Computed values

DFT (r2SCAN) predicts that Sn2SiGeO8 in Pmma has a ΔH_f of -2.04 eV per atom.
SevenNet-0 (machine-learned potential) predicts that GaB₂NAs₂ in P3m1, No. 156 has a ΔH_f of -0.14 eV per atom.